First-principles data

crystal & system & theory & remark & result \\
\hline
bare Rh(111) & Cl atom (in Cl2MoO; bonded to Mo) of reacted MoOCl4 (split into Cl2MoO (on Rh) and 2 × Cl (on Rh)), coverage 1.01 per nm² & RPBE ΔSCF on r2SCAN+rVV10 geometries & not checked against measurements; other products may be lower & Cl 2p3/2 binding energy shift relative to Cl bonded to Mo in gas-phase MoOCl$_4$ (work function of the adsorbate-free surface added) -2.48 eV \\
MgZnO2 (Pmc21) with Si on 6.25% of the Zn sites (1.3×10²¹ cm⁻³) & ordered alloy, periodic array of neutral dopants, at the undoped r2SCAN lattice, no spin-orbit coupling & r2SCAN meta-GGA & not checked against measurements & Fermi level relative to the conduction band minimum in the rigid-band model of the undoped host with the same number of electrons 1.563 eV; N(E$_F$) of the undoped host with rigid bands filled to the same electron concentration 3.4e+21 per eV per cm³ \\
transition state in the aqueous cleavage of the Ti-N bond of TiF3-NHTi(OH)3 (a cluster model of the oxidised surface of a nitride of Ti) by water & 3 further explicit waters, in pure water, hydrolysis; at this point: Ti-N breaks & B3LYP-D4/C-PCM & - & Ti-N bond distance (bond to the leaving group) 3.108 Å; magnitude of the imaginary vibrational frequency 58 cm⁻¹ \\
solid Cr(C6H9)(C5H5)(CO)2 (C6H9 has SMILES C1=CCCC[CH-]1) & molecular crystal, space group P21/c, 4 formula units per primitive cell & r2SCAN-D4//rev-vdW-DF2 & the same calculation in rev-vdW-DF2 missed its lab check on differences between like compounds; melting and decomposition are ignored; this method overstates metal-organics' vapor pressures, on average over tenfold & common logarithm of the equilibrium vapor pressure in Pa at 25 °C 0.2; common logarithm of the equilibrium vapor pressure in Pa at 50 °C 1.4; common logarithm of the equilibrium vapor pressure in Pa at 100 °C 3.3; common logarithm of the equilibrium vapor pressure in Pa at 150 °C 4.8; T$_{sub}$ at a vapor pressure of 1 Torr 340 K \\